First-principles data

LAK gives HfTa2C (space group Cmcm, no. 63) (remark: doubtful: it includes the strain energy of another functional's geometry) a relative energy vs. the Cmmm ordering with 67% heteroatomic pairs of 148.1 meV per atom.